With DFT-HSE06, we obtain for LiAg3O2 in Ibam a total magnetic moment per atom of 0.00 μB/atom.

Calculations on Y$_4$Ba$_3$O$_9$ in R-3, rhombohedral with r²SCAN+rVV10 yield a total magnetic moment per atom of 0.00 μB/atom.

With DFT-r2SCAN, we obtain for PdSc$_6$Te$_2$ in P-62m, hexagonal a total magnetic moment per atom of 0.04 μB/atom.

With r²SCAN+rVV10, we obtain for AgAlSeS in Cc a total magnetic moment per atom of 0.00 μB/atom.

With DFT-r2SCAN, we obtain for Zr$_5$SrRa$_4$O$_{15}$ in R-3m, rhombohedral a total magnetic moment per atom of 0.00 μB/atom.

Calculations on rock salt magnesia with r²SCAN0 yield a total magnetic moment per atom of 0.00 μB/atom.

Calculations on Ir$_4$Fe$_5$ in R-3m, rhombohedral with DFT-r2SCAN yield a total magnetic moment per atom of 0.37 μB/atom.

With DFT-r2SCAN, we obtain for Ti$_5$ScN$_4$ in C2/m, monoclinic a total magnetic moment per atom of 0.00 μB/atom.